First-principles data

compound	case	theory	remark	result
gas-phase reaction ZnMe(tBu) → ZnHMe + Me2C=CH2	-	PBE0-D3(BJ)	-	imaginary frequency of the transition state (absolute value) 875 1/cm; C-H distance of the breaking bond at the TS 1.625 Å; Zn-C distance of the breaking bond at the TS 2.094 Å; RTS(Zn-H) for bond formation 1.674 Å
amorphous InGaZnO4 of low density (4.75 g/cm³)	Ga atom (with a share of the trapped electrons; neighbours O at 1.82, 1.85 and 1.88 Å; nearest metal In at 2.65 Å; 1.9 Å from the defect) at an O vacancy holding one H (charge -1; as H on metal; the missing O was bonded to 2 In and 1 Ga; nearest metals Ga at 1.9 Å, In at 2.0 Å, In at 2.2 Å, Zn at 3.3 Å and Zn at 3.4 Å)	r²SCAN ΔSCF	not checked against measurements; a learned potential made the glass; the structure isn't a minimum in HSE06; metals trap two of the electrons, and in HSE06 such forms are almost never as stable as charge +1; without the cell's charged background, about 0.2 eV higher per unit of positive charge	Ga 2p binding energy relative to the average for gallium in the defect-free film -0.70 eV
nitrogen substituting for oxygen in amorphous indium gallium zinc oxide (In:Ga:Zn = 3:2:1)	O position, pre-defect bond distances (Å): 1.88 (Ga), 1.98 (Zn), 2.36 (In), 2.58 (In)	HSE06	a learned potential made the glass; not checked against measurements, and a related check on crystals missed; one site in one model	(+1/-1) thermodynamic transition level above the valence band edge 1.45 eV
HCOOH on low-cristobalite SiO2(101) with OSiMe3 and OH densities of 2.4 and 2.4 per nm², respectively	molecularly adsorbed at 0.61 per nm²	r²SCAN+rVV10	distant slab atoms move, so it may depend on the cell's size; one of several forms of this termination; at best metastable, as a reacted form is lower in r2SCAN+rVV10	shortest H···O hydrogen-bond distance in O-H···O, adsorbate as donor 1.67 Å; maximum change in C–O bond length upon adsorption -0.028 Å; maximum change in O–H bond length upon adsorption 0.027 Å; maximum change in C–H bond length upon adsorption 0.000 Å
gaseous RuHI(CO)4	-	ωB97X-D3(BJ)	-	permanent electric dipole moment (μ) 3.87 D
surface step SiH4(ads) → SiH3(ads) + H(ads) on CsCl-structured RuSi(110) with mixed Ru/Si termination	-	RPBE//rev-vdW-DF2	not checked against measurements	energy of reaction with all species adsorbed separately 0.03 eV
gas-phase reaction TiBr(OMe)3 → TiBr(OMe)2 + OMe	-	PBE0-D3(BJ)	not checked against measurements	DH_298 (bond dissociation enthalpy) 371.5 kJ mol⁻¹; entropy change of the reaction at 298 K and 1 bar 190 J/(mol K)
amorphous Al2O3 with 7.2 OH/nm²	full inhibitor layer of isopropanol (bound by iPrOH + OH* → C3H7O* + H2O), surface cell area 1.11 nm², 3.6 molecules nm⁻²	r²SCAN+rVV10	this method missed its lab check on layers' densities and losses; one patch of a glass that a learned potential made; the slab has a lower form	mean energy of reaction per molecule -0.21 eV; reaction energy for refilling the vacancy left by the most weakly bound molecule -0.12 eV
bromine adatom on the clean RuAl (110) surface	surface coverage 1.00 /nm²	RPBE	-	min. d(Br–Ru), adsorbate Br to surface Ru 2.60 Å
phosphorus replacing molybdenum at a (112)[1-10] symmetrical tilt boundary in C11b MoSi2	areal solute density 1.22 atoms/nm²	r²SCAN	not checked against measurements	segregation energy relative to the equivalent site in bulk MoSi2 (negative if bound), most stable site -2.63 eV
4H-SiC(0001) with single-bilayer steps and hydrogen passivation everywhere but the reaction site	reaction C2H2(g) → C2H2* (addition to dangling bonds; one C atom bonds to each site) at two neighbouring atoms of a step's edge (bare C and bare C), surface cell area 2.62 nm²	RPBE//r²SCAN+rVV10	r2SCAN+rVV10 missed its lab check on barriers; a spin crossing wasn't calculated	Ea from the adsorbed state 0.54 eV; apparent barrier referenced to separated reactants 0.61 eV; reverse barrier 3.98 eV; overall reaction barrier, maximum energy rise from any state to a subsequent state 0.61 eV
amorphous indium-gallium oxide (1:5 In:Ga)	O atom (bonded to 3 Ga; 3.25 Å from the defect) at an O vacancy holding two H (charge 0; as two H on metals; the missing O was bonded to 3 Ga; nearest metals Ga at 2.0 Å, Ga at 2.0 Å, Ga at 2.5 Å, Ga at 3.2 Å and Ga at 3.6 Å)	LAK on r²SCAN geometries	such values missed their lab check; a learned potential made the glass	¹⁷O QCC (C_Q) 3.88 MHz
removal of OH from gaseous PH(OH) to leave PH	-	CCSD(T)//ωB97X-D3(BJ)	not checked against measurements	D_0 3.74 eV
(0001) surface of β-Si3N4 with NH2 and NH coverages of 6.0 and 6.0 nm⁻²	S atom (bonded to N of the surface; accepting 2 H bonds from N) of adsorbed atomic S, at a coverage of 0.67/nm²	r²SCAN on r²SCAN+rVV10 geometries	at best metastable, as a reacted form is lower	ground-state QTAIM charge of S -0.31 e; net Bader charge of the core-ionized sulfur atom, core-hole charge included 0.09 e; extra electrons in the adsorbate's Bader volumes with the core hole relative to the ground state (overestimate of charge transfer) 0.59
an isolated pair of neutral S and As atoms	lowest electronic state found, relative to the separate atoms	scalar-relativistic PBE0	not checked against measurements	E_int at R = 0.2 Å 9920.1 eV; E_int at R = 0.25 Å 6138.7 eV; E_int at R = 0.3 Å 3966.9 eV; E_int at R = 0.35 Å 2690.5 eV; E_int at R = 0.4 Å 1908.5 eV; E_int at R = 0.45 Å 1405.2 eV
aqueous cleavage of the Si-O bond of Si(OH)3-OAs(OH)2 (a cluster model of arsenic-doped oxide) by water	associative reaction in pure water with 3 more waters included explicitly, alternative to the lowest route found	ωB97M-V/SMD//B3LYP-D4	this method missed its lab check	Gibbs free energy of activation ΔG‡ at 25 °C for the greatest climb from the reactants or any previously reached minimum 83.2 kJ mol⁻¹